With GGA-PBE, we obtain for the (0001) face of C40 TaSi2 [P6222] (film 11.0 angstroms in thickness) a density of states within about 0.2 eV of the Fermi level of 0.739 states/eV per atom.
Calculations on ordered Hf0.5Ti0.5N [P-6m2] with GGA-PBE (remark: doubtful: it includes the strain energy of another functional's geometry) yield a formation energy of -1.76 eV per atom.